Calculated properties

Crystal & Case & Functional & Remark & Result \\
\hline
decomposition of adsorbed Rh(CH$_{2}$CHCH$_{2}$)(CH$_{2}$CHCH) to adsorbed Rh(CH$_{2}$CHCH$_{2}$) and adsorbed CH$_{2}$CHCH on the Rh(111) surface & - & rev-vdW-DF2 & this method puts whole depositions too far uphill & energy of reaction with all species adsorbed separately 0.38 eV \\
gas-phase dissociation TeMe(CF3) → TeMe + CF3 & - & CCSD(T)//ωB97X-D3(BJ) & not checked against measurements & BDE(0 K) 2.24 eV \\
β-Si$_{3}$N$_{4}$(0001) surface with 6.0 NH$_{2}$ and 6.0 NH groups per nm² & C atom (in C5H13O2Si; bonded to 3 H and O; 2.1 Å above the adsorbate-free surface's top heavy atom) of the adsorbed product of the step N-H* + Si(nPr)(OMe)3 → N-Si(nPr)(OMe)2* + MeOH, adsorbed at an areal density of 0.67/nm² & r²SCAN on r²SCAN+rVV10 geometries & the product may have lower forms & ground-state Bader charge of C 0.50 e; QTAIM charge of C in the presence of the core hole, including the hole's charge -0.59 e; screening electrons gained by the adsorbate with the core hole (Bader count, which overstates charge transfer) 0.08 \\
the reaction Mo(HCl)(NH)Cl* → Mo(NH)Cl* + HCl* on Mo/N-terminated β-Mo2N(001) & - & harmonic transition-state theory on rev-vdW-DF2 & this method missed its lab check on barriers; only an estimate, as no saddle converged & lg(k$_{fwd}$/s⁻¹) at 200 °C 13.0; lg(k$_{fwd}$/s⁻¹) at 300 °C 12.9; lg(k$_{fwd}$/s⁻¹) at 400 °C 12.8; log10 of the backward rate constant in site⁻¹ s⁻¹ at 300 °C and unit coverages 11.5 \\
gaseous SiH2(NMe2)2 & name: bis(dimethylamino)silane & ωB97M-V//ωB97X-D3(BJ) & - & N 2p weight in the hole orbital created by vertical ionization 68 %; H 1s weight in the hole orbital created by vertical ionization 25 %; r$_{rms}$ of the orbital vacated on vertical ionisation 1.8 Å \\
interstitial hydrogen near the 4H-SiC(0001)/Al$_{2}$O$_{3}$ interface & 2.5 Å into the 4H-SiC from interface 1, the Si face, (0001), of 4H-SiC against Al2O3, bonded to 1 C + 1 Si at charge +1, bonded to 3 Si at charge -1 & HSE06 & one site in one model; its depth differs with its charge; this method missed its lab check & (+1/-1) charge transition level above the VBM of 4H-SiC 2.03 eV; +1/-1 ionization level below the CBM of 4H-SiC 1.11 eV; thermodynamic charge-state transition energy (+1/-1) measured from the valence band top of amorphous Al$_{2}$O$_{3}$ 3.59 eV; trap level (+1/-1) below E$_{C}$ of a-Al$_{2}$O$_{3}$ 1.85 eV \\
the gas-phase reaction ZnH(NHtBu) → Zn + tBuNH2 & - & r²SCAN-D4//PBE0-D3(BJ) & not checked against measurements & reaction enthalpy change, ΔH$_{rxn}$ (298 K) 22.5 kJ/mol \\
zinc-blende Ge$_{0.5}$Si$_{0.5}$ & Ni$_{\mathrm{i}}$, ordered structure, neutral charge state & PBEsol & rough, as an atom is too loosely held to be harmonic & on-site spring constant k$_{min}$ of nickel in the most compliant direction 1.2 eV/Å²; on-site force constant of Ni along the intermediate principal axis 6.8 eV/Å²; on-site spring constant k$_{max}$ of nickel in the direction of greatest stiffness 6.8 eV/Å² \\
am-InGaZnO$_{4}$ & O atom (bonded to 1 In, 1 Ga and 2 Zn; 3.92 Å from the defect) at an O vacancy holding one H (charge +1; as H on metal; the missing O was bonded to 1 In, 2 Ga and 1 Zn; nearest metals Zn at 2.0 Å, Ga at 2.2 Å, In at 2.3 Å, Zn at 3.3 Å and Ga at 3.4 Å) & r2SCAN & not checked against measurements; a learned potential made the glass; includes a lasting rearrangement of the glass; without the cell's charged background, about 0.2 eV higher per unit of positive charge; with the core hole its sign may differ & O 1s binding energy shift in the initial-state approximation, relative to the O mean in the pristine film -0.84 eV; initial-state oxygen 1s core-electron binding energy minus that of the same atom without the defect -0.06 eV \\
amorphous mixed oxide of indium, gallium and zinc in the atomic proportions 2:2:1 & Ga atom (bonded to 4 O at 1.85 to 1.87 Å), defect-free, melt-quenched sample 6 & r²SCAN with semicore states & such values missed their lab check; a learned potential made the glass & NQCC C_Q for Ga-71 19.0 MHz \\
the reaction HCl* + O* → OH* + Cl* on Si-terminated hexagonal MoSi2(10-11) & - & r²SCAN+rVV10//rev-vdW-DF2 & the same calculation in rev-vdW-DF2 missed its lab check & barrier height from the separately adsorbed reactants 0.32 eV \\
am-Ga$_{2}$O$_{3}$ & Ga atom (neighbours O at 1.86, 1.86 and 1.92 Å; nearest metal Ga at 2.76 Å; 2.95 Å from the defect) with the most spin in its sphere at an O vacancy holding one H (charge 0; as H on metal; the missing O was bonded to 3 Ga; nearest metals Ga at 1.9 Å, Ga at 2.0 Å, Ga at 3.0 Å, Ga at 3.0 Å and Ga at 3.0 Å) & HSE06 on r²SCAN geometries & a learned potential made the glass; this form is never the stable one in HSE06 & s-orbital spin population in the atom's PAW sphere 0.178 electrons; on-site p spin magnetisation within the PAW radius 0.116 electrons; on-site d spin population (PAW sphere) 0.008 electrons \\